Calculations on Sc3Au2Zn7 [R-3m] with DFT (r2SCAN) yield an imaginary part of the interband dielectric function at 3 eV of 10 and an imaginary part of the interband dielectric function at 5 eV of 10.